First-principles data

formula & space group & system & theory & remark & result \\
\hline
C2N4O4Te3 & C2/c, monoclinic & - & TM & - & calculated minimum direct band gap 0.835 eV \\
Pb5Zn2Se2Te5 & R3m, rhombohedral & - & DFT (r2SCAN) & - & electron effective mass 0.22 m0 \\
Li2HfF6 & P312, trigonal & - & MS-B86bl & - & calculated minimum direct band gap 7.914 eV \\
TlSnSbBr6 & P312, trigonal & - & DFT (r2SCAN) & - & hole effective mass mh* harmonically averaged over directions 0.626 m0 \\
Mg2AuInS4 & Pmm2, orthorhombic & - & hybrid DFT (HSE06) & doubtful: it includes the strain energy of another functional's geometry & ΔE relative to the I-42m configuration 46.80 meV/atom \\
WCu3Al2 & P63/mmc & - & hybrid DFT (HSE06) & - & density of states N(E) averaged over approximately EF ± 0.4 eV 0.287 states/eV per atom \\
Sn2HgSeTe2 & Imm2, orthorhombic & - & AM05 & - & density of states N(E) averaged over approximately EF ± 0.2 eV 0.437 states/eV per atom \\
La2AgAs2O & C2/m, monoclinic & uniaxially strained by +1.6% along [001] & DFT (r2SCAN) & - & volume 22.6 Å³/atom \\
LuNiIn2 & Cmcm, orthorhombic & ε_biax = +2.4% in the (001) plane & DFT (r2SCAN) & - & volume 20.3 Å³/atom \\
GdY2Ag3In3 & Amm2, orthorhombic & - & DFT (PBEsol) & - & magnetic moment 0.79 μB per atom \\
FeNi6Ge & P4/mmm, tetragonal & uniaxially strained by +1.6% along [001] & DFT (PBEsol) & - & average Poisson strain -0.566 % \\
Be3ZnS2Te2 & P3m1, trigonal & - & SevenNet-0 (machine-learned potential) & - & lowest q = 0 optical phonon frequency ν_opt (minus sign if imaginary) 37.63 cm-1 \\
Pb4GeS5 & I4, tetragonal & under biaxial strain of -2.4% in the (001) plane, other dimensions fixed & PET-OMAD-S (machine-learned potential) & - & strain energy 14.07 meV/atom; mean biaxial stress (tension positive) -4.061 GPa \\
FrNa2LiCu2P2 & C2/m & at 3 GPa & B3PW91 & doubtful & optical absorption threshold at 10 per micron 2.208 eV; reflectance R at λ = 589 nm 31.49 %; n at 589 nm 3.525; optical constant k at λ = 589 nm 0.326; n at 193 nm 1.529; optical constant k at λ = 193 nm 1.821 \\
PdGa5 & I4/mcm, tetragonal & - & MVS & - & density of states N(E) averaged over approximately EF ± 0.4 eV 0.231 states/eV per atom \\
ScSb3Se4TeS & Pm, monoclinic & - & HSE06+D3 & - & calculated minimum direct band gap 1.036 eV \\